Calculated properties

formula	system	method	remark	E(TS) − E(adsorbed reactants) [eV]	transition-state energy relative to the separated reactants [eV]	reverse activation barrier [eV]	largest energy rise from any state to a later one on the reaction profile (overall barrier) [eV]
non-crystalline SiO2 bearing 4.1 fluorine atoms per nm²	etch step (*O)3SiF + FNO(g) → (*O)2SiF2 + *ONO (FNO breaking the Si-O back bond), at the Si that starts bonded to F at 1.56, O at 1.61, O at 1.62 and O at 1.64 Å, whose 1.64 Å bond breaks, 1.45 nm² cell	HSE06-D3(BJ)//r2SCAN+rVV10	r2SCAN+rVV10 missed its lab check on barriers; a lower path may exist; one patch of a glass that a learned potential made; one site of one small amorphous model; the surface is metastable, as it has a lower form	0.75	0.53	1.82	0.75